Simulation summary

1. tetragonal trilithium niobate (I-42m, #121): r²SCAN calculated VBM–CBM gap 5.84 eV
2. tetragonal rubidium manganese chloride Rb2MnCl5 (P4/mmm, #123): r²SCANh volume 30.5 Å3/atom
3. rhombohedral radium osmium oxide RaOs2O6 (R3, #146): r²SCAN ΔH_f -1.62 eV atom⁻¹
4. ScCrB4 (Cmmm): r²SCAN magnetic moment 0.00 μ_B/atom